Simulation summary

According to r²SCAN, Cd31TiO16Te16 (space group C2) has a heat of formation of -0.8 eV atom⁻¹.
At the r2SCAN+rVV10 level, Ba2In2O5 (barium indate) (space group Ima2) shows a density ρ of 6.40 g/cm3, an E_hull (compound itself excluded from the hull) of 10 meV atom⁻¹ and an atomisation energy per atom of 5.04 eV atom⁻¹.
At the r2SCAN+rVV10 level, GaHg2AgSe4 (space group I-4) shows a G-modulus of 14 GPa and a Young's modulus E of 40 GPa.
At the r²SCAN level, the (0 0 1) surface of Bi2Sr (space group P2_1/m) shows a surface energy per unit area of 0.4 J/m^2.
According to r²SCAN, the (0 0 1) surface of CaAl2O4 (monocalcium aluminate) (space group P2_1/m) has a surface energy per unit area of 1.3 J/m^2.
According to r2SCAN, from the Fermi surface, ordered Ta0.5Nb0.5Al3 (space group P4/mmm) has a mean intraband plasma frequency of 1.71 eV.
According to HSE06, GaSiO3 (space group P4_32_12) has a calculated band-gap energy of 4.4 eV.
At the r2SCAN+rVV10 level, AuOCl (gold oxychloride) (space group R-3) shows a density ρ of 7.24 g/cm3, an E_hull (compound itself excluded from the hull) of -23 meV atom⁻¹ and an atomisation energy per atom of 2.98 eV atom⁻¹.
According to r2SCAN, from the Fermi surface, MnCo5Al6 (space group P4/mmm) has a mean intraband plasma frequency of 3.79 eV.
According to r²SCAN, NiZrBC (space group P4/nmm) has a G-modulus of 121 GPa and a Young's modulus E of 309 GPa.
At the r²SCAN level, ZnPt5Fe4 (space group P4/mmm) shows an E_form of the lowest-energy stoichiometric antisite pair of 0.24 eV.
At the r²SCAN level, Fe5B6 (space group Cmmm) (no spin) shows a density ρ of 6.91 g/cm3, an atomisation energy per atom of 5.52 eV atom⁻¹ and a Fermi-level density of states of 0.83 per eV per atom.